First-principles data

Q: What does r2SCAN give for TaNi2Ir in #38?
A: The intensity reflection coefficient at 450 nm is 57 %, the intensity reflection coefficient at 550 nm is 58 %, the intensity reflection coefficient at 633 nm is 57 % and the intensity reflection coefficient at 650 nm is 57 %.